HSE06@PBE run on Zn2CdSe3 [Cmc21, orthorhombic] finished: theoretical VBM–CBM gap = 1.96 eV
PBE run on SnZnSe2, sheet finished: theoretical VBM–CBM gap = 1.35 eV